Calculated properties

When a Zn atom (bonded to 5 O; 3.61 Å from the defect) at an O vacancy (charge 0; the missing O was bonded to 3 In and 1 Zn; nearest metals In at 1.5 Å, In at 2.0 Å, In at 2.4 Å, Zn at 2.5 Å and Zn at 3.1 Å) in amorphous InGaZnO4 is calculated with HSE06 on r2SCAN geometries (remark: such values missed their lab check; a learned potential made the glass; the sign means little, as η is near 1), the quadrupole coupling C_Q of ⁶⁷Zn is 24.8 MHz.